Computed values

compound, symmetry, case, functional, remark, result
ZnSe, F-43m, "coherent twin boundary on (111), a rotation twin", PBEsol on r2SCAN geometries, -, change in electron potential energy across the fault in the direction of the cation face 0.004 eV
Sc in hcp Ru at the symmetric tilt grain boundary with boundary plane (101̄2) and rotation axis [12̄10], -, "X_Ru substitutional at the GB, distance to GB plane 2.9 Å, one X atom per 0.69 nm²", DFT (r2SCAN), this method missed its lab check, energy of the segregated solute minus that of the solute on a substitutional site in bulk Ru -0.20 eV
wurtzite aluminum nitride, P6₃mc, "antisite nitrogen on the aluminum sublattice, charge +1, spin 1/2, about Cs symmetry, nucleus: N with 3 Al at 1.81 to 1.82 Å, 2.53 Å from the atom with the most spin", DD-PBE0 on HSE06 geometries, -, a_iso(¹⁴N) 13.2 MHz; nitrogen-14 anisotropic hyperfine parameter (A∥ − a)/2 4.83 MHz; ¹⁴N quadrupole coupling constant e²qQ/h -0.23 MHz; site spin magnetisation (Voronoi-cell integration) 0.096 electrons
AlEt3 adsorbed on bare C54-TiSi2(001), -, "coverage 0.64 per nm², intact", rev-vdW-DF2, "the thin slab distorts; the surface is metastable, as it has a lower form", shortest C_ads–Ti_surf bond distance 2.47 Å
CH₃C(O)CHC(CH₂)O(ads) on I-precovered Rh(111) with an I areal density of 2.5 × 10^14 cm⁻², -, lateral cell area: 1.57 nm², rev-vdW-DF2, this method missed its lab check on clean surfaces, "ΔE_form with CH₄, H₂O and H₂ gases as the energy reference 4.39 eV"
"SiO₂ etching by aqueous HF₂⁻ plus NH₄⁺ (cluster Si(OH)₂F-OSiH₃, Si-O bond broken)", -, "associative reaction path, 1 M etchant as a preformed complex, 3 added explicit waters", r2SCAN-D4/SMD//B3LYP-D4, this method missed its lab check, largest free energy barrier at 25 °C measured from the reactants or any preceding minimum 36.0 kJ mol⁻¹; log10 of the Eyring rate constant per bond (s⁻¹) at 25 °C and 1 M preassociated etchant 6.5
gaseous Sb(SiMe3)3, -, name: tris(trimethylsilyl)antimony, ωB97X-D3(BJ), -, zero-point energy correction 9.213 eV
non-crystalline In–Ga–Zn oxide with [In]:[Ga]:[Zn] = 1:3:2, -, "O atom (neighbours Ga at 1.84 Å (which has 3 O), Ga at 1.88 Å (4 O), Zn at 2.02 Å (4 O); 3.26 Å from the defect) at an O vacancy holding one H (charge 0; as H on metal; the missing O was bonded to 2 Ga and 1 Zn; nearest metals Zn at 1.4 Å, Ga at 1.9 Å, Ga at 2.3 Å, Zn at 3.1 Å and Zn at 3.7 Å)", HSE06 on r2SCAN geometries, not checked against measurements; a learned potential made the glass; this form is never the stable one in HSE06, isotropic ¹⁷O hyperfine constant a_iso -34.0 MHz; smallest-magnitude principal value of the ¹⁷O hyperfine tensor -23.4 MHz; ¹⁷O hyperfine principal value (intermediate in magnitude) -23.8 MHz; largest-magnitude principal component of the oxygen-17 hyperfine interaction -54.9 MHz
Cl substituting for Co at the coincidence interface of B20 CoSi(001) with Ta-terminated WC-type TaN(0001), -, "one solute atom per 1.54 nm², matched at 8:21 surface cells, rotated by 0°, TaN strained by -0.5% and -1.5%", DFT (r2SCAN), "this method missed its lab check; an idealized interface, with no sites tried inside the TaN; the host has moments that may be an artifact; the interface was relaxed in a higher electronic state; the conductor would break within itself first", "Rice-Wang strengthening energy per solute atom (positive = strengthening, negative = embrittling), solute remaining on the CoSi surface -4.66 eV; change in ideal work of separation per unit area on solute segregation, solute remaining on the CoSi surface -0.49 J m-2"
Cu₂O(100) slab with 5.6 bridge-bonded OH per nm² (native Cu oxide model), -, "reaction CoCp(CO)2 → Co(C5H5)(CO)* + CO (CoCp(CO)2 = dicarbonyl(cyclopentadienyl)cobalt), 1.43 nm² surface unit cell, gas-phase pressure of 10 Pa", transition-state theory on optB88-vdW//r2SCAN+rVV10, r2SCAN+rVV10 missed its lab check on sticking probabilities; a structure isn't fully relaxed, Arrhenius activation energy of the reaction from the adsorbed state at 250 °C 1.16 eV; base-10 logarithm of the unimolecular rate constant from the adsorbed state in s⁻¹ at 250 °C 0.8; log10 of the backward rate constant (s⁻¹) at 250 °C 12.1; log10 of the fraction of impinging molecules that react at 250 °C -10.7
SiH₂N(CH₃)₂ on Si-terminated Mo₃Si(110), -, -, rev-vdW-DF2, -, net charge of the adsorbed species by Bader analysis -0.51 e; ΔΦ (after minus before adsorption) at one adsorbate per 1.35 nm² -0.60 eV; maximum harmonic vibrational wavenumber of the adsorbate 3013 cm-1
α-aluminium oxide, R3̄c, "defect pair of a missing oxygen atom and nitrogen on the oxygen site, charge +1, atom: N with 4 Al at 1.84 to 1.93 Å, part of the defect", r2SCAN ΔSCF, such values missed their lab check, "N 1s XPS chemical shift vs. N on the O site (q = -1) 1.54 eV; initial-state term of ΔEB(N 1s) (reference: N on the O site, defect charge -1) 1.83 eV; final-state screening term in ΔEB(N 1s) relative to N_O(q = -1) -0.29 eV"
adsorbate-free InP(110), -, "reaction As (adatom) + P (top layer) → As (top layer) + P (adatom) (an adatom's exchange into the top layer), lateral cell area of 1.47 nm²", r2SCAN+rVV10, not checked against measurements, energy change of the reaction 0.32 eV; reaction energy to the product at the most stable site found -0.01 eV
a-InGaZnO₄, -, "H atom (of a hydroxyl; nearest O at 0.975 and 2.06 Å; its O has Ga at 1.92 Å (which has 4 O), In at 2.22 Å (6 O)) at interstitial H (charge -1; as a hydroxyl; nearest metals Ga at 2.4 Å, Zn at 2.7 Å, In at 2.7 Å, Ga at 2.9 Å and Ga at 3.0 Å)", HSE06 on r2SCAN geometries, "such values missed their lab check, which had only other elements; a learned potential made the glass; metals trap two of the electrons, and in HSE06 such forms are almost never as stable as charge +1; includes a lasting rearrangement of the glass", ²H QCC (C_Q) 0.269 MHz; ηQ 0.08
"hydroxylated α-cristobalite SiO₂(101) (single silanols, 4.9 OH/nm²)", -, "reaction O-H* + Si2Cl6 → O-SiCl3* + SiHCl3 (first ligand exchange; SiCl3 = trichlorosilyl), lateral cell size 1.63 nm²", HSE06-D3(BJ)//r2SCAN+rVV10 with a ωB97M-V cluster correction, not checked against measurements, ΔE_ads of the pre-reaction complex (negative when bound) -0.68 eV; ΔE from infinitely separated reactants to infinitely separated products -1.56 eV; relative energy of the adsorbed product state before desorption (separated reactants = 0) -1.95 eV; desorption energy of the gas-phase product 0.39 eV
transition state of the gas-phase reaction RuO4 + SiF(OSiH3)3 → RuO3(OSi(OSiH3)3)F, -, singlet path; second reactant: a molecular model of a fluoride; surface modeled: silica, ωB97X-D3(BJ), -, imag. freq. (abs. value) 96 cm-1; net Hirshfeld charge on the first reactant moiety 0.21 e
In-Ga-O in the amorphous phase (In:Ga at. ratio 1:5), -, "O atom (bonded to 1 In and 2 Ga at 1.85 to 2.11 Å) (the higher in coupling of 2 such), melt-quench model no. 2, without defects", HSE06 on r2SCAN geometries, such values missed their lab check; a learned potential made the glass, NQCC C_Q for ¹⁷O 5.38 MHz
"loss of one H atom from adsorbed CH₂CCHCCH₂ to the Mo(111) surface, leaving CH₂CCHCCH* and H*", -, -, harmonic transition-state theory on rev-vdW-DF2, this method missed its lab check on barriers, "log10(k1/s⁻¹), forward step, T = 200 °C 10.5; log10(k1/s⁻¹), forward step, T = 300 °C 10.9; log10(k1/s⁻¹), forward step, T = 400 °C 11.2; 300 °C reverse rate constant per site at unit coverages, log10(k/s⁻¹) 6.4"
monoclinic hafnium dioxide, P2₁/c, "vacancy on O's site, 1×10²⁰ cm⁻³ of +2 charged defects on 4-coordinated O sites, excluding scattering by free electrons and holes", r2SCAN + T-matrix and Boltzmann transport, this method missed its lab check on dopants that give free carriers; the defect's scattering is probably a little low; the host's anharmonic force constants fit less well than usual; a lower structure may have been missed; this charge state may not be the stable one, average rate of phonon scattering by defects at 1.5 THz 4.2 ns⁻¹; average rate of phonon scattering by defects at 2 THz 19 ns⁻¹; average rate of phonon scattering by defects at 3 THz 86 ns⁻¹; average rate of phonon scattering by defects at 4 THz 81 ns⁻¹; average rate of phonon scattering by defects at 6 THz 81 ns⁻¹; average rate of phonon scattering by defects at 8 THz 140 ns⁻¹
gas-phase reaction YCp2(iBu) → YCp2 + iBu, -, -, a collision-limit estimate on ωB97M-V//PBE0-D3(BJ), not checked against measurements, log₁₀ of the upper-bound high-pressure-limit rate coefficient in s⁻¹ at 200 °C -11.5; log₁₀ of the upper-bound high-pressure-limit rate coefficient in s⁻¹ at 300 °C -5.8; log₁₀ of the upper-bound high-pressure-limit rate coefficient in s⁻¹ at 400 °C -1.8
bare rutile SnO2(110), -, "ordered monolayer of the thiol C18H38S (R-SH → RS* + H*, R = octadecyl, H* on a surface anion), 4.66 molecules/nm², 2 per cell", rev-vdW-DF2, "this kind of calculation missed its lab check; sensitive to the slab's thickness; such changes were mostly too negative; the slab's gap closes, so charge may pass between its sides", "work function shift ΔΦ on coating (vacuum-level step, excluding band bending) -2.40 eV"
pair of neutral Al and Pt atoms in vacuum, -, "lowest-energy state found, zero impact parameter, as a function of c.m. collision energy", scalar-relativistic MP2, not checked against measurements, r_min at 300 eV 0.797 Å
gaseous Ti(vinyl)(OMe)3⁺, -, "doublet, cation of: trimethoxo(vinyl)titanium", ωB97X-D3(BJ), -, distance from the titanium centre to a ligand carbon atom 2.324 Å; distance from the titanium centre to a ligand oxygen atom 1.735 Å; smallest C–Ti–O bond angle 101 °; ∠(C–Ti–O)_max 110 °; minimum bond angle θ(O–Ti–O) 113 °; maximum O-Ti-O angle 115 °
the gas-phase dissociative electron attachment e⁻ + Al(iBu)2 → Al(iBu) + iBu⁻, -, -, B2GP-PLYP-D3(BJ)//ωB97X-D3(BJ), not checked against measurements, thermochemical onset at 0 K 1.79 eV